Computed values

formula, space group, system, method, remark, result
the gas-phase ligand exchange Sc(acac)3 + BH3 → ScH(acac)2 + BH2OC(CH3)(CHC(CH3)(O)), -, acac: acetylacetonate, ωB97M-V//ωB97X-D3(BJ), not checked against measurements, "transition-state enthalpy at 298 K (relative to the separated reactants, singlet path, step 2 of 2) 93.8 kJ/mol"
Al₃Sc, Pm3̄m, "randomly distributed Ti_Sc substitutional defects, 2.9 defects per 100 lattice sites, i.e. 12% of the Sc sublattice", r²SCAN on PBEsol geometries, -, density of states at the Fermi level 0.30 states/(eV atom)